DFT results

Calculations on a surface Hf atom (bonded to 4 O and 2 F, and to F of the adsorbate; 0.9 Å below the adsorbate-free surface's top heavy atom) beside intact adsorbed SiF4 on fluorinated monoclinic HfO2(001), with 7.6 bridging F per nm² (coverage 0.95 per nm²) with r²SCAN ΔSCF on r²SCAN+rVV10 geometries (remark: its lab check passed, but had no case like this; one of several forms of this termination; the surface is metastable, as it has a lower form; its calibration, in a metal, may not carry over; at best metastable, as a reacted form is lower; less sure for a transition metal in a compound) yield a Hf 4f7/2 BE (vs. E_vac of the adsorbate-free surface, one-point calibration to experiment) of 22.96 eV.